Crystal, Space group, System, Theory, 50% quantile of the κL-weighted phonon frequency distribution [cm⁻¹], 90% quantile of the κL-weighted phonon frequency distribution [cm⁻¹]
spinel CdIn2O4, -, temperature: 600 K, r2SCAN meta-GGA, 43, 141
AgCuAl2Te4, I-4, temperature: 600 K, r²SCAN+rVV10, 24, 77